First-principles data

Task: estimate the DFT-LDA result for CaTlSeCl [R3m].
Answer: lowest optical phonon at the zone centre (negative if imaginary) 64.04 cm⁻¹

Q: What does DFT (r2SCAN) give for MgZn5S6 [P3m1]?
A: The lowest optical phonon at the zone centre (negative if imaginary) is 39.39 cm⁻¹, the mean electronic relative permittivity is 5.112, the long-wavelength refractive index (mean over directions) is 2.261 and the birefringence (extraordinary less ordinary index) is -0.014.

Task: estimate the SevenNet-l3i5 (machine-learned potential) result for Mg3Pt2Ag [P4/mmm].
Answer: lowest optical phonon at the zone centre (negative if imaginary) 60.96 cm⁻¹

Task: estimate the DFT (r2SCAN) result for Mg2BeS3 [Cc] (+4.5% shear strain between [010] and [001]).
Answer: lowest optical phonon at the zone centre (negative if imaginary) 99.21 cm⁻¹, mean electronic relative permittivity 4.163 and long-wavelength refractive index (mean over directions) 2.040

Q: What does DFT (r2SCAN) give for Rh2CoAl3 [P4/mmm]?
A: The lowest optical phonon at the zone centre (negative if imaginary) is 127.5 cm⁻¹.

Task: estimate the HSEsol+SOC result for BaSF [C2/m].
Answer: lowest optical phonon at the zone centre (negative if imaginary) 74.00 cm⁻¹

Q: What does DFT (PBEsol) give for ordered In0.6Ga0.4As [I-4m2]?
A: The lowest optical phonon at the zone centre (negative if imaginary) is 43.36 cm⁻¹, the mean lattice thermal conductivity at 300 K is 13.95 W/(m K), the lattice thermal conductivity across the c axis at 300 K is 15.65 W/(m K) and the mean lattice thermal conductivity at 300 K with a single isotope of each element is 14.00 W/(m K).

Task: estimate the DFT (r2SCAN) result for CN [Pnnm] (under uniaxial strain of +1% in the [010] direction).
Answer: lowest optical phonon at the zone centre (negative if imaginary) 301.8 cm⁻¹

Task: estimate the DFT (PBEsol) result for Pd2NiSn [Fm-3m].
Answer: lowest optical phonon at the zone centre (negative if imaginary) 133.5 cm⁻¹

Q: What does MACE-MPA-0 (machine-learned potential) give for Zr3RuAl3Sn2 [P-62m]?
A: The lowest optical phonon at the zone centre (negative if imaginary) is 91.71 cm⁻¹.

Task: estimate the DFT (r2SCAN) result for Ti6O [P-31m] (+2% axial strain along [11-20] at fixed cross-section).
Answer: lowest optical phonon at the zone centre (negative if imaginary) 152.8 cm⁻¹

Task: estimate the hybrid DFT (HSE06) result for InTaO4 [Cmmm] (on the lattice of GaTaO4).
Answer: lowest optical phonon at the zone centre (negative if imaginary) -132.7 cm⁻¹